crystal & system & method & remark & result \\
\hline
Q³ α-cristobalite SiO₂(101) surface (4.9 SiOH nm⁻²) & band of the bend of CH bonded to two C and Hf (mixed with the bend of OH bonded to Si; the 5th highest in wavenumber of 6 such; 3 modes per cell) at the reacting site after the step O-Hf(C5H5)(NMe2)2* → O-HfH(C5H5)(NMe2)* + MeN=CH2 (earlier: HfCp(NMe2)3 binds at O-H and loses NMe2 as HNMe2), lateral cell size 1.6 nm² & r²SCAN+rVV10 & not checked against measurements; the product may have lower forms & infrared intensity (per cell, field normal to the surface) 74 km/mol \\
Si(100)-(2×1), with one OH and one H on each dimer, and every OH on the same side of the row & band of the O-H stretch of OH bonded to Si (2 modes per cell) at the reacting site before the step O-H* + MoO2Cl2 → O-MoO2Cl* + HCl, 1.2 nm² cell & DFT (PBEsol) & not checked against measurements; rough, from few k-points & infrared intensity (per cell, summed over both in-plane directions) 140 km/mol \\